{"compound": "LaLi₂AgP₂", "space_group": "P3̄m1, #164", "method": "LDA", "elastic constant C44 [GPa]": 32.36, "Poisson's ratio (Hill average)": 0.341, "longitudinal speed of sound in a polycrystal [km/s]": 4.590, "transverse speed of sound in a polycrystal [km/s]": 2.255, "elastic Debye temperature [K]": 293.8}
{"compound": "Al₃Co", "space_group": "P4/mmm, #123", "method": "EAM (force field)", "elastic constant C44 [GPa]": 47.04, "Poisson's ratio (Hill average)": 0.310}
{"compound": "CuZrGe", "space_group": "P6₃/mmc, #194", "method": "PET-OMat-S (machine-learned potential)", "elastic constant C44 [GPa]": 90.91, "Poisson's ratio (Hill average)": 0.267, "longitudinal speed of sound in a polycrystal [km/s]": 5.339, "transverse speed of sound in a polycrystal [km/s]": 3.009, "elastic Debye temperature [K]": 390.0}
{"compound": "silver(I) cyanide", "space_group": "P6mm, #183", "method": "optB86b-vdW", "remark": "doubtful: it relaxed to a cell whose proportions differ from the given one's by over 8%", "elastic constant C44 [GPa]": -0.47}
{"compound": "RuLu₂Ca", "space_group": "P4/mmm, #123", "method": "PET-OMat-S (machine-learned potential)", "elastic constant C44 [GPa]": 19.93, "Poisson's ratio (Hill average)": 0.273, "longitudinal speed of sound in a polycrystal [km/s]": 3.287, "transverse speed of sound in a polycrystal [km/s]": 1.838, "elastic Debye temperature [K]": 204.1}
{"compound": "InScNa₂Br₆", "space_group": "R3, #146", "method": "PET-MAD-S 1.6 (machine-learned potential)", "elastic constant C44 [GPa]": 8.83, "Poisson's ratio (Hill average)": 0.329, "longitudinal speed of sound in a polycrystal [km/s]": 2.711, "transverse speed of sound in a polycrystal [km/s]": 1.370, "elastic Debye temperature [K]": 144.5}
{"compound": "PbBa₂S₃", "space_group": "P3̄m1, #164", "method": "PET-MAD-S 1.6 (machine-learned potential)", "elastic constant C44 [GPa]": 36.68, "Poisson's ratio (Hill average)": 0.255, "longitudinal speed of sound in a polycrystal [km/s]": 3.951, "transverse speed of sound in a polycrystal [km/s]": 2.265, "elastic Debye temperature [K]": 238.8}
{"compound": "Ba2ScO4", "space_group": "I4/mmm", "method": "SevenNet-0 (machine-learned potential)", "elastic constant C44 [GPa]": 25.32, "Poisson's ratio (Hill average)": 0.312, "longitudinal speed of sound in a polycrystal [km/s]": 5.035, "transverse speed of sound in a polycrystal [km/s]": 2.632, "elastic Debye temperature [K]": 340.5}
{"compound": "B₅P₂AsSb₂", "space_group": "R3m, #160", "method": "PET-MAD-S 1.6 (machine-learned potential)", "elastic constant C44 [GPa]": 98.31, "Poisson's ratio (Hill average)": 0.180, "Vickers hardness (empirical estimate) [GPa]": 16.55, "longitudinal speed of sound in a polycrystal [km/s]": 7.528, "transverse speed of sound in a polycrystal [km/s]": 4.702, "elastic Debye temperature [K]": 631.7}
{"compound": "Mo₅Ta₂Nb", "space_group": "I4/mmm, #139", "method": "PET-OMAD-S (machine-learned potential)", "elastic constant C44 [GPa]": 54.91, "Poisson's ratio (Hill average)": 0.357, "longitudinal speed of sound in a polycrystal [km/s]": 5.150, "transverse speed of sound in a polycrystal [km/s]": 2.429, "elastic Debye temperature [K]": 322.6}
{"compound": "Al₂In₄P₃Sb₃", "space_group": "P3m1, #156", "method": "PBEsol", "elastic constant C44 [GPa]": 23.93, "Poisson's ratio (Hill average)": 0.292, "Vickers hardness (empirical estimate) [GPa]": 4.094, "longitudinal speed of sound in a polycrystal [km/s]": 4.392, "transverse speed of sound in a polycrystal [km/s]": 2.379, "elastic Debye temperature [K]": 260.1}
{"compound": "GaAl₄NAs₄", "space_group": "I4̄, #82", "method": "PET-OMAD-S (machine-learned potential)", "elastic constant C44 [GPa]": 60.46, "Poisson's ratio (Hill average)": 0.269, "Vickers hardness (empirical estimate) [GPa]": 6.909, "longitudinal speed of sound in a polycrystal [km/s]": 5.885, "transverse speed of sound in a polycrystal [km/s]": 3.309, "elastic Debye temperature [K]": 407.1}
{"compound": "potassium peroxodicarbonate", "space_group": "R3̄c, #167", "method": "HSE06", "elastic constant C44 [GPa]": 7.51, "Poisson's ratio (Hill average)": 0.360, "longitudinal speed of sound in a polycrystal [km/s]": 3.601, "transverse speed of sound in a polycrystal [km/s]": 1.683, "elastic Debye temperature [K]": 214.5}
{"compound": "Nb4ZnSiC2", "space_group": "P-6m2", "method": "SevenNet-0 (machine-learned potential)", "elastic constant C44 [GPa]": 69.29, "Poisson's ratio (Hill average)": 0.347, "longitudinal speed of sound in a polycrystal [km/s]": 5.815, "transverse speed of sound in a polycrystal [km/s]": 2.816, "elastic Debye temperature [K]": 385.9}
{"compound": "ordered Ag₂S₀.₅Se₀.₅", "space_group": "P4mm, #99", "method": "BLYP", "remark": "doubtful: it relaxed to a cell whose proportions differ from the given one's by over 8%", "elastic constant C44 [GPa]": -0.18}
{"compound": "Ni₂IrRu₃", "space_group": "P3m1, #156", "method": "PET-OMat-S (machine-learned potential)", "elastic constant C44 [GPa]": 98.08, "Poisson's ratio (Hill average)": 0.292, "longitudinal speed of sound in a polycrystal [km/s]": 5.758, "transverse speed of sound in a polycrystal [km/s]": 3.121, "elastic Debye temperature [K]": 439.9}
{"compound": "MgZnSe2", "space_group": "R3m", "method": "PET-OMat-S (machine-learned potential)", "elastic constant C44 [GPa]": 17.01, "Poisson's ratio (Hill average)": 0.318, "longitudinal speed of sound in a polycrystal [km/s]": 4.337, "transverse speed of sound in a polycrystal [km/s]": 2.241, "elastic Debye temperature [K]": 254.5}
{"compound": "LaCaNaBr₆", "space_group": "P3, #143", "method": "PET-MAD-S 1.6 (machine-learned potential)", "elastic constant C44 [GPa]": 22.27, "Poisson's ratio (Hill average)": 0.310, "longitudinal speed of sound in a polycrystal [km/s]": 3.572, "transverse speed of sound in a polycrystal [km/s]": 1.872, "elastic Debye temperature [K]": 204.9}
{"compound": "ordered Ga₀.₄Al₀.₆N", "space_group": "R3m, #160", "method": "MACE-MPA-0 (machine-learned potential)", "elastic constant C44 [GPa]": 93.47, "Poisson's ratio (Hill average)": 0.250, "Vickers hardness (empirical estimate) [GPa]": 16.15, "longitudinal speed of sound in a polycrystal [km/s]": 8.581, "transverse speed of sound in a polycrystal [km/s]": 4.952, "elastic Debye temperature [K]": 734.7}
{"compound": "Al₃Ga₅TeSe₇", "space_group": "P3m1, #156", "method": "PET-OMat-S+D3(BJ) (machine-learned potential)", "elastic constant C44 [GPa]": 7.40, "Poisson's ratio (Hill average)": 0.268}
{"compound": "SrSb", "space_group": "P63/mmc", "method": "PBEsol", "elastic constant C44 [GPa]": 24.72, "Poisson's ratio (Hill average)": 0.280, "longitudinal speed of sound in a polycrystal [km/s]": 3.563, "transverse speed of sound in a polycrystal [km/s]": 1.969, "elastic Debye temperature [K]": 197.6}
{"compound": "Cd3Hg2STe4", "space_group": "R3m", "method": "PET-OMAD-S+D3(BJ) (machine-learned potential)", "elastic constant C44 [GPa]": 10.55, "Poisson's ratio (Hill average)": 0.383, "longitudinal speed of sound in a polycrystal [km/s]": 3.074, "transverse speed of sound in a polycrystal [km/s]": 1.340, "elastic Debye temperature [K]": 143.1}
{"compound": "Al₂CuIr", "space_group": "Fm3̄m, #225", "method": "HISS", "elastic constant C44 [GPa]": 117.8, "Poisson's ratio (Hill average)": 0.352}
{"compound": "thallium indium sulfide", "space_group": "R3m, #160", "method": "PET-OMAD-S (machine-learned potential)", "elastic constant C44 [GPa]": 20.84, "Poisson's ratio (Hill average)": 0.307, "longitudinal speed of sound in a polycrystal [km/s]": 3.460, "transverse speed of sound in a polycrystal [km/s]": 1.827, "elastic Debye temperature [K]": 212.5}